Computed values

C3NZr4 (#221) by PET-OMAD-S (machine-learned potential) => bulk modulus B0 221 GPa
CdHgMg3Se5 (Imm2) by PET-MAD-S 1.6 (machine-learned potential) => bulk modulus B0 47 GPa
orthorhombic indium monosulfide by MACE-MPA-0 (machine-learned potential) => bulk modulus B0 30 GPa
NaCl-type indium arsenide by LDA => bulk modulus B0 76 GPa; vs measured: bulk modulus 40.6 GPa (rock-salt, high-pressure phase, extrapolated to zero pressure, EDXD)